Computed values

Compound & Space group & System & Method & Remark & Result \\
\hline
Sn substituting for Si at the (112)[1-10] symmetric tilt grain boundary in C11b MoSi2 & - & substituting for Si on the boundary plane, one solute atom per 0.82 nm² & r²SCAN & not checked against measurements; the solute relaxes over 1 Å off that site & segregation energy from a substitutional site in bulk MoSi2 (negative if bound) -0.81 eV \\
AsGa & - & point defect H_As, q = -2, H relaxed into a vacancy–H_i-like complex, phonon–electron scattering omitted, n_def = 1 × 10^20 cm^-3 & HSE06 (partly with r²SCAN force constants) + T-matrix and Boltzmann transport & the same calculation in r2SCAN missed its lab check on dopants that give free carriers; the defect's scattering is probably a little low; may not be converged in the phonon mesh; from a small supercell, whose images affect the defect strongly; rough, as an atom is too loosely held to be harmonic & lattice thermal conductivity at 300 K (with only the defect's force-constant change) 9.59 W/(m K) \\
alpha-Al2O3 & R-3c & N on O's site next to a vacancy of Al, charge -3, spin 1/2, about C1 symmetry, nucleus: Al with 1 N at 1.83 Å and 5 O at 1.86 to 1.99 Å, 1.83 Å from the atom with the most spin & DD-PBE0 on HSE06 geometries & the isotropic part lacks core polarization & isotropic ²⁷Al hyperfine coupling a -34.8 MHz; axial ²⁷Al hyperfine coupling b (A∥ = a + 2b) 1.66 MHz \\
gas-phase dipolar dissociation e⁻ + TaF5(C2H4) → TaF5⁻ + C2H4⁺ + e⁻ & - & - & PBE0-D3(BJ)//ωB97X-D3(BJ) & not checked against measurements & thermochemical threshold energy at 0 K 9.51 eV \\